First-principles data

| crystal | symmetry | theory | V/N [A^3/atom] |
|---|---|---|---|
| rhombohedral Al4BAs4Sb | R3m, No. 160 | DFT-PBEsol | 22 |